DFT results

Compound & Space group & Method & Magnetic moment [Bohr magnetons per atom] \\
\hline
MgFeGaO4 (magnesium iron gallium oxide) & Imma & r2SCAN+U & 0.00 \\